Calculated properties

A hydroxyl's O at interstitial H (charge +1) in amorphous In-Ga oxide (In:Ga = 2:1) was studied in LAK ΔSCF on r²SCAN geometries (remark: a learned potential made the glass; some sites include a lasting rearrangement of the glass), where its scatter (1σ) of the core-level O 1s binding-energy shift (over 33 sites) equals 0.33 eV.
Ru_Al at the CSL interface between Al3Sc(111) and bilayer graphene (one solute atom per 0.87 nm², matched at 3:16 surface cells, rotated by 30°, graphene strained by 1.8% and 1.8%) was studied in RPBE+D4 (remark: not checked against measurements; an idealized interface, with no sites tried inside the graphene; a lower, rearranged form isn't counted), where its segregation energy from a substitutional site in bulk Al3Sc (negative if bound) (most stable site) equals 0.43 eV.
Within HSE06 on r²SCAN geometries, Tl-doped Si3Ge (P-4m2, 1.5×10²¹ cm⁻³, 4.17% of Si sites substituted) (ordered alloy, periodic array of neutral dopants, site beside 2 Si and 2 Ge, at the undoped r2SCAN lattice, site symmetry mm2, no spin-orbit coupling) (remark: not checked against measurements; another form is close in energy, and other methods may prefer it) is found to have a shift on doping of the lowest level into which the valence band edge splits of -0.937 eV, a spectral weight of the lowest level into which the valence band edge splits of 7 %, a shift on doping of the second-lowest level into which the valence band edge splits of -0.810 eV, a spectral weight of the second-lowest level into which the valence band edge splits of 9 %, a shift on doping of the third-lowest level into which the valence band edge splits of 0.305 eV and a spectral weight of the third-lowest level into which the valence band edge splits of 41 %.
Within HSE06 on r²SCAN+rVV10 geometries, CdI2-type bilayer ZnI2, parallel layers, stacking AbC AbC (sites lettered from the bottom, anions in capitals) (remark: not checked against measurements) is found to have a calculated band gap of 2.91 eV.
Within ωB97M-V/SMD//B3LYP-D4 with no outer waters, the aqueous conversion of [Cu(C10H13N2O8)]⁻ (distorted octahedral, doublet, ligand bound by 2 amine N and 4 carboxyl O, protonated at carboxyl O) to [Cu(C10H13N2O8)(H2O)]⁻ (square pyramidal, doublet, ligand bound by 2 amine N and 2 carboxyl O, protonated at carboxyl O) (balanced by liquid water; ligand, in any protonation state: ethylenediaminetetraacetate) (remark: not checked against measurements) is found to have a standard Gibbs energy change at 25 °C of 15.2 kJ/mol.
the gas-phase MoH2(O)Cl2···BH3 adduct formed prior to ligand exchange to MoH3(O)Cl and BH2Cl (singlet) was studied in ωB97X-D3(BJ), where its Mo-Cl distance (bond that the reaction breaks) equals 2.31 Å, its Mo-Cl Mayer bond order (bond that the reaction breaks) equals 1.01, its B-H distance (bond that the reaction breaks) equals 1.26 Å, its B-H Mayer bond order (bond that the reaction breaks) equals 0.70, its Mo-H distance (bond that the reaction forms) equals 1.99 Å and its Mo-H Mayer bond order (bond that the reaction forms) equals 0.24.
Within harmonic transition-state theory on optB88-vdW//rev-vdW-DF2, the reaction SiH2Cl2* → SiH2Cl* + Cl* on Si-terminated PtSi(011) (axes b < a < c) precovered with 6.3 Cl per nm² (1.58 nm² cell) (remark: the same calculation in rev-vdW-DF2 missed its lab check on clean surfaces' barriers; the layer rearranges into a higher form than its reference, and a lower one may exist; the surface itself rearranges; the barrier may be too high, as the path starts above the reactants' lowest state) is found to have a log10 of the backward rate constant in s⁻¹ (300 °C, per site at unit coverages) of -1.3.
The reaction P=O + H2 → P(H)-OH of one molecule with one P=O bond in amorphous Si28B6P4O75 (BPSG, 3 B : 2 P : 14 Si) (at one 1.46 Å bond picked for a low transition state, with the attacked P bonded to O at 1.46, O at 1.55, O at 1.57 and O at 1.57 Å, and the double bond's O to 1 P) was studied in r²SCAN+rVV10 (remark: barely checked against measurements; the glass is a bond-switching model; probably about 0.2 eV too low, to judge by coupled cluster on molecules; the highest of 2 saddles; a higher saddle may lie on the way), where its transition-state energy (relative to the free gas and the empty glass) equals 1.47 eV and its activation barrier (from the molecule's lowest state beside the bond) equals 1.25 eV.
Within PBEsol ΔSCF on r²SCAN+rVV10 geometries, a C atom (in C16H41HfN4; bonded to 3 H and C; one of 8 alike) of reacted Hf(NEt2)4 (turned into C16H41HfN4 (with H from the slab, on O)) on hydroxyl-covered monoclinic ZrO2(-111) with a bridging OH density of 4.5 × 10¹⁴ cm⁻² (coverage 0.56 per nm²) (remark: its lab check passed, but had no case like this; other products may be lower) is found to have a core-level C 1s binding energy (from the vacuum level of the adsorbate-free surface, calibrated to one measured line) of 289.66 eV.
the bimolecular gas-phase exchange ZrHF3 + BH3 → ZrH2F2 + BH2F was studied in collision-limit rate theory on PW6B95-D3(BJ)//ωB97X-D3(BJ) (remark: not checked against measurements; no saddle was found, and the real rate may be far lower; the pair may be trapped as a complex), where its log10 of an upper bound on the rate constant in cm³ molecule⁻¹ s⁻¹ (100 °C, high-pressure limit) equals -19.6, its log10 of an upper bound on the rate constant in cm³ molecule⁻¹ s⁻¹ (200 °C, high-pressure limit) equals -17.2, its log10 of an upper bound on the rate constant in cm³ molecule⁻¹ s⁻¹ (300 °C, high-pressure limit) equals -15.7 and its log10 of an upper bound on the rate constant in cm³ molecule⁻¹ s⁻¹ (400 °C, high-pressure limit) equals -14.6.
a Si dangling bond with two Si and one O back-bonds near the SiO2/Si(001) interface (model 3) (0.7 Å into the Si from interface 2, total charge 0, reaction: Si-H + H′2 → Si-H′ + HH′) was studied in HSE06 hybrid DFT (remark: one path at one site in one model; this method missed its lab check), where its forward barrier equals 1.44 eV.
Within rev-vdW-DF2, the reaction Ru(acac)2* + O* → Ru(acac)* + CH3C(O)2CHC(CH3)O* on Ru(10-11) (acac: acetylacetonate) (remark: this method puts whole depositions too far uphill; close to its periodic image, so may depend on the cell's size) is found to have a reaction energy (each species adsorbed separately) of 0.36 eV.
An O atom (bonded to 3 Ga; 3.13 Å from the defect) at interstitial H (charge -1; as a hydroxyl; nearest metals Ga at 2.4 Å, Ga at 2.5 Å, Ga at 2.7 Å, Ga at 2.9 Å and Ga at 3.2 Å) in Ga2O3 (amorphous) was studied in r2SCAN meta-GGA (remark: such values missed their lab check; a learned potential made the glass; metals trap two of the electrons; includes a lasting rearrangement of the glass), where its quadrupole coupling C_Q of ¹⁷O equals 6.77 MHz and its field-gradient asymmetry η equals 0.21.
A Ge–C defect pair (Ge_C–C_i) in diamond (C) (charge +1, spin 1/2, about C1 symmetry, nucleus: C with 3 C at 1.30 to 1.39 Å, part of the defect, 1.3 Å from the atom with the most spin) was studied in DD-PBE0 on HSE06 geometries, where its isotropic ¹³C hyperfine coupling a equals 0.30 MHz, its axial ¹³C hyperfine coupling b (A∥ = a + 2b) equals 18.2 MHz and its net spin on the atom (in its Voronoi cell) equals 0.153 electrons.
Within binary-encounter-Bethe (BEB) theory on G0W0 levels//ωB97X-D3(BJ), gaseous V(NtBu)F3 (name: (tert-butylimido)trifluorovanadium) (remark: not checked against measurements) is found to have an electron-impact ionization rate coefficient (Maxwellian electrons, kT = 2 eV) of 1.7e-16 m³/s, an electron-impact ionization rate coefficient (Maxwellian electrons, kT = 3 eV) of 1.9e-15 m³/s, an electron-impact ionization rate coefficient (Maxwellian electrons, kT = 5 eV) of 1.7e-14 m³/s and an electron-impact ionization rate coefficient (Maxwellian electrons, kT = 10 eV) of 1.1e-13 m³/s.
Er on the Si site in Si2CN4 in Aea2 (with chemical potentials relative to the elements of -5.01 eV for Er and -2.98 eV for Si) was studied in r²SCAN with HSE06 band edges + a polaron self-interaction correction (remark: the host itself is unstable; the chemical potentials are unsure; not converged with the cell's size; the guest's 4f shell is frozen; not checked against measurements), where its formation energy with Fermi level at valence band top (charge 0) equals 3.58 eV.
CH2C(C)C(C)CH2 adsorbed on the Al/Ru-terminated RuAl(110) surface was studied in rev-vdW-DF2 (remark: this method missed its lab check), where its formation energy (against CH4(g) and H2(g)) equals 6.42 eV.
An In atom (with a share of the trapped electrons; neighbours O at 2.14, 2.20 and 2.21 Å; nearest metal Zn at 2.57 Å; 1.72 Å from the defect) at an O vacancy holding one H (charge -1; as H on metal; the missing O was bonded to 1 In, 1 Ga and 2 Zn; nearest metals In at 1.7 Å, Zn at 2.1 Å, Zn at 2.2 Å, Ga at 2.6 Å and Ga at 3.5 Å) in a-In–Ga–Zn–O with cation ratio In:Ga:Zn = 1:1:2 was studied in r2SCAN meta-GGA (remark: such values missed their lab check, which had only other elements; a learned potential made the glass; metals trap two of the electrons, and in HSE06 such forms are almost never as stable as charge +1), where its quadrupole coupling C_Q of ¹¹⁵In equals -392 MHz and its field-gradient asymmetry η equals 0.60.
Within DD-RSH-CAM + a hydrogenic model with r²SCAN's band mass, Ir on In's site in wurtzite InN in P63mc (remark: an unsure finite-size correction; spin-orbit coupling matters here, and is left out; less sure for a partly filled d or f shell; this method missed its lab check) is found to have a transition level above valence band (+2/+1) of 0.66 eV, a transition level below conduction band (+2/+1) of 0.02 eV, a transition level above valence band (+1/0) of 0.68 eV and a transition level below conduction band (+1/0) of 0.00 eV.
The reaction Si3H8(g) → Si3H7* + H* (dissociative adsorption) at the two atoms of one dimer (bare Si and bare Si) on otherwise Cl-covered Si(001)-2×1 (2.36 nm² cell) was studied in transition-state theory on HSE06-D3(BJ)//r²SCAN+rVV10 with a ωB97M-V cluster correction (remark: r2SCAN+rVV10 missed its lab check on barriers), where its log10 of the rate constant of crossing the barrier in s⁻¹ (from the adsorbed state, 800 °C) equals 10.6 and its log10 of the rate constant of crossing the barrier in s⁻¹ (from the adsorbed state, 1000 °C) equals 10.9.
the reaction Al(N(CH3)2)3* → Al(N(CH3)2)2* + N(CH3)2* on Al/Sc-terminated Al3Sc(111) precovered with 2.0 acac per nm² (2.03 nm² cell, acac: acetylacetonate) was studied in harmonic transition-state theory on r²SCAN+rVV10//rev-vdW-DF2 (remark: the same calculation in rev-vdW-DF2 missed its lab check on clean surfaces' barriers; the layer rearranges into a higher form than its reference, and a lower one may exist; may be too fast, as any rise to the separated fragments isn't counted), where its log10 of the forward rate constant in s⁻¹ (200 °C) equals 4.9, its log10 of the forward rate constant in s⁻¹ (300 °C) equals 6.3 and its log10 of the forward rate constant in s⁻¹ (400 °C) equals 7.3.
Zn on the In site in cubic In2O3 (C2-symmetric In site, charge +3, 2 unpaired electrons) was studied in r2SCAN meta-GGA, where its distance from Zn to O (the 2 nearest O) equals 1.96 Å, its distance from Zn to O (the 3rd to 4th nearest O) equals 2.01 Å and its distance from Zn to O (the 5th to 6th nearest O) equals 2.32 Å.
A C–Zr defect pair (C_Si–Zr_Si) in α-quartz SiO2 in P3221 (in its lowest form at each charge) was studied in HSE06 hybrid DFT (remark: not checked against measurements), where its change in formation energy at a hydrostatic volume change of -1.5% (charge 0) equals -20 meV, its change in formation energy at a hydrostatic volume change of +1.5% (charge 0) equals 20 meV, its change in formation energy at -2% biaxial strain in the (001) plane (charge 0) equals -30 meV, its change in formation energy at -1% strain under uniaxial stress along [100] in the most favourable orientation (charge 0) equals -82 meV and its change in formation energy at +1% strain under uniaxial stress along [100] in the most favourable orientation (charge 0) equals -41 meV.
Ta on the Al site in sapphire (Al2O3) (charge -3, spin 1/2, about C1 symmetry) was studied in PBEsol on HSE06 geometries (remark: this charge is never the stable one), where its net spin on all the Al atoms equals 0.14 electrons, its net spin on all the O atoms equals 0.27 electrons and its net spin on all the Ta atoms equals 0.59 electrons.
A Fe–Sn defect pair (Fe_Ga–Sn_Ga) in wurtzite GaN (charge +1, spin 5/2, about Cs symmetry, nucleus: Ga with 4 N at 1.95 Å, 3.18 Å from the atom with the most spin) was studied in PBEsol on HSE06 geometries, where its quadrupole coupling eQVzz/h of ⁶⁹Ga equals 2.80 MHz and its net spin on the atom (in its Voronoi cell) equals 0.015 electrons.
Mn migration by the vacancy mechanism in OsAl in Pm-3m (on Al's site, paired with a vacancy of Al) was studied in r2SCAN meta-GGA (remark: in the lowest pair an atom of Os has filled the Al vacancy and left its own site empty), where its Bader charge of Mn (in the lowest state) equals 0.83 e, its magnetic moment of Mn (in the lowest state) equals 2.68 μB, its relaxation volume (in the lowest state) equals -1.5 Å³, its shortest Mn-Os distance (in the lowest state) equals 2.56 Å and its shortest Mn-Al distance (in the lowest state) equals 2.99 Å.
Within PBEsol ΔSCF on r²SCAN geometries, a Ca–S defect pair (Ca_Hf–S_O) in baddeleyite-type HfO2 (charge 0, on the O site with 3 Hf at 2.04 to 2.14 Å, atom: Ca with 6 O at 2.15 to 2.38 Å and 1 S at 2.67 Å, part of the defect) (remark: such values missed their lab check, which had only other elements) is found to have a core-level Ca 2p binding-energy shift (relative to Ca on Hf's site at charge -2) of 0.68 eV.
Within r²SCAN on HSE06 geometries, a Ga–vacancy defect pair (Ga_Al–V_Al) in wurtzite AlN (charge -2, spin 1/2, about Cs symmetry, nucleus: N with 3 Al at 1.79 to 1.80 Å, 3.49 Å from the atom with the most spin) (remark: rough, as it's sensitive to the k-mesh; in a test radical the isotropic part was over 25% off the all-electron value) is found to have an isotropic ¹⁴N hyperfine coupling a of 1.69 MHz and an axial ¹⁴N hyperfine coupling b (A∥ = a + 2b) of 1.60 MHz.
Within r2SCAN meta-GGA, an interstitial O2 molecule in amorphous In-Ga-Zn oxide (In:Ga:Zn = 2:1:1) (at a site beside a void where it rests at charge 0 as a triplet O2 molecule, with O bonded to In at 2.56 Å, and O bonded to no metal) (remark: a learned potential made the glass; not checked against measurements, and a related check on crystals missed; one site in one model) is found to have an effective correlation energy U of 0.17 eV.
Within HSE06 hybrid DFT, an O atom (bonded to 1 S at 1.67 Å, 1 Al at 2.01 Å and 1 In at 2.06 Å; bonded to the added S; 1.7 Å into the amorphous InGaZnO4 from the interface) at an O vacancy with added S (charge +2; 1.6 Å into the amorphous InGaZnO4 from the interface) in a stack of amorphous Al2O3/amorphous InGaZnO4 heterostructure (remark: one small model of the interface) is found to have an intrinsic-atomic-orbital (IAO) charge of O (ground state) of -0.72 e.
Within r²SCAN+rVV10, a free-standing (101) film of 6 cation layers cut from tetragonal (P42/nmc) Hf0.5Zr0.5O2 (indexed on a 3.6 × 3.6 × 5.2 Å cell, Hf and Zr in alternate planes, bare, doped with 2 In for Hf and 1 O vacancy per 45 Å² cell, dopants in the middle layers) (remark: not checked against measurements; the doped film is only metastable) is found to have a mean change on doping in the bond vectors of cation layer 1 (counted from the surface, mean of both faces) of 0.18 Å, a mean change on doping in the bond vectors of cation layer 2 (counted from the surface, mean of both faces) of 0.27 Å and a mean change on doping in the bond vectors of cation layer 3 (counted from the surface, mean of both faces) of 0.23 Å.
Os on the Cd site in zinc-blende CdTe in F-43m (net spin 1 μB at charge +1 and 2 μB at charge 0) was studied in DD-r²SCAN + one-dimensional multiphonon theory with HSE06 coupling (remark: the spin is unsure; from an extrapolated curve; other routes probably dominate; such values missed their lab check badly, and real capture can be far faster), where its direct multiphonon capture cross-section at 300 K (electron capture at charge +1) equals 5.1e-22 cm².